Simulation summary

[TM] ZrMoSeTe3 (space group P3m1), neutral point defect Zr_Mo, 24-atom supercell, referenced to the pure elements (remark: doubtful: it includes the strain energy of another functional's geometry): formation enthalpy = -1.17 eV
[r2SCAN+SOC] Sr-La-Ag compound SrLa2Ag (space group P4mm), neutral point defect V_La (next to 4 Ag, 8 La and 1 Sr), 32-atom supercell, referenced to the pure elements: formation enthalpy = 1.31 eV